ωB97X-D3(BJ) gives gaseous Mo(allyl)(CO)2⁺ (singlet, cation of: (allyl)dicarbonylmolybdenum) a net atomic charge of molybdenum in the Hirshfeld scheme of 0.72 e, an allyl Hirshfeld charge of 0.21 e and a Hirshfeld fragment charge of each CO ligand of 0.04 e. scalar-relativistic r2SCAN gives a neutral Cl atom interacting with a neutral Bi atom in vacuum (lowest state found, repulsive part of V(R), classical collision of moving Bi with stationary Cl, lab-frame projectile energy) (remark: not checked against measurements) a nuclear stopping cross-section ε_n at an incident energy of 690 eV of 827 eV Å², a nuclear stopping cross-section ε_n at an incident energy of 2069 eV of 1500 eV Å², a nuclear stopping cross-section ε_n at an incident energy of 6895 eV of 2650 eV Å² and a nuclear stopping cross-section ε_n at an incident energy of 20685 eV of 4040 eV Å². r2SCAN ΔSCF on HSE06 geometries predicts that a Si atom (bonded to 1 N at 1.89 Å and 2 C at 2.05 to 2.08 Å; 0.0 Å from the defect's centre; 0.4 Å into the 4H-SiC from the interface) at a Si dangling bond (backed by two C and one N) (charge -1; 0.4 Å into the 4H-SiC from the interface) in a stack of nitrided SiO2 layer on (11-20)-oriented 4H-SiC (remark: atoms' shifts narrowly missed their lab check; one small model of the interface; the frozen core made Si's shifts 12% too large in test molecules) has a Si 2p core-level shift relative to the mean binding energy inside defect-free 4H-SiC of -1.61 eV. ωB97M-V/SMD//B3LYP-D4 gives NH3-assisted hydrolysis of the Si–N bond in the silicon nitride cluster model Si(NH2)2F-NHSiH3 in aqueous solution (associative alternative to the lowest reaction path identified, at 1 M etchant with 3 more explicit waters) (remark: this method missed its lab check; ωB97M-V's Si-N barriers are far below those from measured etch rates) a largest free energy barrier at 25 °C measured from the reactants or any preceding minimum of 62.5 kJ mol⁻¹. r2SCAN meta-GGA gives an O atom (neighbours Zn at 1.92 Å (which has 4 O), In at 2.07 Å (5 O), In at 2.13 Å (4 O); 2.62 Å from the defect) at an O vacancy holding two H (charge +1; as one H on metal and a hydroxyl; the missing O was bonded to 1 In, 1 Ga and 1 Zn; nearest metals Ga at 1.7 Å, Zn at 2.0 Å, Zn at 2.9 Å, In at 3.0 Å and In at 3.6 Å) in amorphous InGaZnO4 of low density (5.24 g/cm³) (remark: a learned potential made the glass) a spin-up minus spin-down s-electron count in the atomic PAW sphere of 0.011 electrons and a p-orbital spin population in the atom's PAW sphere of 0.060 electrons. DFT (PBEsol) predicts that Al0.75Sc0.25N:Ca,Hf (2.08 and 2.08 cat%, respectively), layered hexagonal structure with the layers fixed flat (fully relaxed Al34Sc12HfCaN48 supercell, one special quasi-random structure) (remark: not checked against measurements) has a lattice parameter a of 3.423 Å and a c-axis lattice constant of 4.273 Å. transition-state theory on ωB97M-V//r2SCAN+rVV10 predicts that the reaction O-[C5H15N2Si]* + HfCl4 → O-HfCl3* + [C5H15N2Si]Cl at a full inhibitor layer of tris(dimethylamino)(methyl)silane (bound by SiMe(NMe2)3 + H* → SiC5H15N2* + C2H7N; 1.4 per nm²) on a-SiO2 with a surface OH coverage of 4.1 per nm² (at a gas pressure of 10 Pa, in a 1.45 nm² simulation cell) (remark: not checked against measurements; an unconfirmed saddle; one patch of a glass that a learned potential made; other bonds change too; the slab has a lower form; with estimated vibrations) has a base-10 logarithm of the per-site net rate in s⁻¹ at 150 °C, assuming no competing reactions of -5.9, a base-10 logarithm of the per-site net rate in s⁻¹ at 250 °C, assuming no competing reactions of -4.8 and a base-10 logarithm of the per-site net rate in s⁻¹ at 350 °C, assuming no competing reactions of -4.1. ωB97X-D3(BJ) predicts that gaseous W(CO)5(OH2)⁺ (doublet, cation of: aquapentacarbonyltungsten) has a net atomic charge of tungsten in the Hirshfeld scheme of 0.18 e, a lowest sum of C and O Hirshfeld charges within one carbonyl ligand of 0.08 e, a most positive Hirshfeld charge on a single CO ligand of 0.11 e, a Hirshfeld charge on the aqua ligand of 0.31 e, a Hirshfeld spin population ρ_spin(W) of 0.63 and a lowest net spin N_α − N_β on one CO ligand (Hirshfeld partitioning) of 0.05. r2SCAN-D4//ωB97X-D3(BJ) gives the gas-phase dissociative electron attachment e⁻ + SiH2(tBu) → SiH(tBu)⁻ + H (remark: not checked against measurements) a thermochemical threshold at 0 K of 1.96 eV. ωB97M-V//r2SCAN+rVV10 with a CCSD(T) cluster correction gives the reaction O-H* + SiH3(NiPr2) → O-SiH3* + HNiPr2 (first ligand exchange) on Ge(100)-(2×1) with each dimer carrying OH on one atom and H on the other, OH always on the same side of the row (in-plane supercell area 1.28 nm²) (remark: not checked against measurements) an adsorption energy before reaction (negative if bound) of -0.78 eV and an overall reaction energy, from separated reactants to separated products of -0.75 eV. PBE0-D3(BJ) gives the gas-phase reaction Sn(dmae)2 → Sn(dmae) + dmae (dmae: 2-dimethylaminoethoxo) (remark: not checked against measurements) a bond dissociation energy at 298 K (as an enthalpy) of 361.9 kJ mol⁻¹ and a reaction entropy at 298 K and 1 bar of 224 J/(mol K). HSE06 hybrid DFT gives (Sr, Ti)-codoped w-AlN with Sr on 25% and Ti on 25% of cation sites (fully relaxed Al24Sr12Ti12N48 supercell, one special quasi-random structure) (remark: this method missed its lab check) a theoretical E_gap (counting any defect levels) of 2.4 eV. r2SCAN+rVV10 predicts that a 6-atom Ti cluster on Ta(110) (lowest form found, unreacted with the surface) (remark: this method missed its lab check) has a −E_form per atom of the adsorbed cluster, relative to isolated adatoms (positive = stable) of 0.31 eV, a ΔE for detaching one adatom to infinite separation on the surface of 0.40 eV, a formation energy per metal atom (reference: bulk metal) of -0.05 eV, an E_b/n relative to isolated gas-phase atoms (positive = bound) of 4.93 eV, an E_4 + E_2 − E_N (adsorbed clusters, N the total number of atoms) of 0.61 eV and an E_3 + E_3 − E_N (adsorbed clusters, N the total number of atoms) of 0.58 eV. r2SCAN+rVV10 + harmonic transition-state theory on rescaled r2SCAN geometries and vibrations gives Cl_{i} diffusion in cubic ScAl (Pm-3m, No. 221) (remark: not checked against measurements; most of the impurity would be trapped at vacancies, so a measured diffusivity would be lower) a common logarithm of the diffusion constant in m² s⁻¹ at 100 °C of -25.7, a common logarithm of the diffusion constant in m² s⁻¹ at 400 °C of -17.0, a common logarithm of the diffusion constant in m² s⁻¹ at 800 °C of -13.0, an activation energy for diffusion from the Arrhenius slope at 400 °C of 1.45 eV and a log10 of the diffusion pre-exponential factor D_0 (m²/s) at 400 °C of -6.2. r2SCAN on r2SCAN+rVV10 geometries gives the 180° (010) wall between ferroelectric domains of Pca21 orthorhombic Zr0.929Ti0.071O2 (tetragonal mode changing sign across the wall, no offset between polar layers, locally Pbca, one random occupation of a 168-site cell) (remark: not checked against measurements) a wall energy of 1 mJ/m² and a mean barrier for the wall to move one step, held flat (with oxygen crossing the cation plane) of 200 mJ/m². PBEsol + Boltzmann transport with a constant mean free path gives NiAs-type PdSb (r2SCAN lattice parameters and atomic positions) (remark: the same calculation in r2SCAN missed its lab check) an ordinary low-field Hall coefficient R_H for B ∥ a at 295 K (negative for electrons) of -0.607 ×10⁻¹⁰ m³/C, a low-field ordinary Hall coefficient R_H at 295 K for B ∥ c of -1.87 ×10⁻¹⁰ m³/C and an ordinary R_H at 295 K (low-field limit, directional average, negative if electron-like) of -1.03 ×10⁻¹⁰ m³/C.